| Crystal | Symmetry | System | Theory | Remark | Work function [eV] |
|---|---|---|---|---|---|
| Mg<sub>3</sub>YCu<sub>3</sub> | - | (0001)-oriented film, about 9 Å thick (on the ordered crystal's own axes), with Cd for the outermost Mg | HSE12s | - | 3.76 |
| rhombohedral MgYRh<sub>4</sub>Sb<sub>2</sub> | R-3m | (11-20) surface plane, 8.9 Å film | r²SCAN | - | 3.99 |
| V2Fe | P-3m1 | (11-20) surface, 8.1 Å film | LDA | - | 4.98 |
| trigonal Mg<sub>2</sub>Pd<sub>3</sub>Sn | P-3m1 | (10-10) surface plane, 7.8 Å film | r²SCAN | - | 3.84 |
| CrCo<sub>3</sub> | - | (0001)-oriented film, about 8 Å thick, with Ir for the outermost Co | LDA | - | 5.68 |
| rhombohedral Ag<sub>6</sub>Al | R-3 | (0001) surface plane, 7.0 Å film | HISS | - | 4.62 |
| tetragonal Mg<sub>3</sub>Sc<sub>4</sub>Ru | P4/mmm | (110) surface plane, 11.4 Å film | HSE | - | 3.45 |
| Pt2NiCuAl6 | P3m1 | (11-20) surface, 8.3 Å film | HSE | - | 4.84 |
| Ag8P | I4/mmm | (100) surface, 8.6 Å film | GGA-PBEsol | - | 4.51 |
| Nb4ZnSi | P4/mcc | (101) surface, 3.9 Å film | r2SCAN+SOC | - | 4.11 |
| orthorhombic ZrNb<sub>2</sub>VN<sub>4</sub> | Imm2 | (100) surface plane, 7.4 Å film | HSE | - | 3.69 |
| tetragonal FePt<sub>3</sub> | I4/mmm | (100) surface plane, 7.7 Å film | GGA-PBEsol | - | 5.29 |
| monoclinic Ta<sub>6</sub>Nb<sub>5</sub> | C2/m | (100) surface plane, 11.7 Å film | HISS | - | 3.44 |
| orthorhombic SrGaSb | Pnma | (110) surface plane, 8.3 Å film | GGA-PBEsol | - | 3.47 |
| trigonal CoPdNi<sub>2</sub> | P3m1 | (11-20) surface plane, 3.9 Å film | r²SCAN | - | 4.52 |
| tetragonal RuGeSi | P4/nmm | (001) surface plane, 10.7 Å film | r2SCAN-L | doubtful | 4.63 |